Computed values

Formula & Symmetry & Case & Method & Net spin moment of the cell [μB] & Largest spin moment on one atom [μB] \\
\hline
BaPbHf2O6 & Pmm2 & N substituting for O (site 4 of 4), 4.17% N & DFT (PBEsol) & 1.001 & 0.429 \\